Within r2SCAN with semicore states, an O atom (bonded to 1 In, 1 Ga and 1 Zn at 1.83 to 2.07 Å) in underdense amorphous InGaZnO$_4$ of density 5.53 g/cm³ (defect-free, quenched sample 8) (remark: such values missed their lab check; a learned potential made the glass) is found to have a ¹⁷O NMR quadrupolar coupling parameter C_Q of 5.12 MHz.